DFT results

compound  case  functional  remark  σMT(E = 100 eV) [Å²]  σMT(E = 300 eV) [Å²]  σMT(E = 1000 eV) [Å²]  σMT(E = 3000 eV) [Å²]
two-atom system of uncharged Sn and W in free space  lowest state found, classical two-body scattering using the repulsive portion of V(R), COM collision energy  scalar-relativistic PBE0  not checked against measurements  5.59  3.60  2.06  1.17
an isolated pair of neutral Ne and Cd atoms  lowest electronic state found, classical scattering by the repulsive part of the potential, by centre-of-mass energy  scalar-relativistic PBE0  not checked against measurements  3.43  1.99  0.978  0.458
an isolated pair of neutral F and Os atoms  lowest electronic state found, classical scattering by the repulsive part of the potential, by centre-of-mass energy  scalar-relativistic ωB97M-V  not checked against measurements  2.95  1.84  0.990  0.490
two-atom system of uncharged Br and Tc in free space  lowest state found, classical two-body scattering using the repulsive portion of V(R), COM collision energy  scalar-relativistic CCSD(T)  not checked against measurements  4.64  2.96  1.59  0.836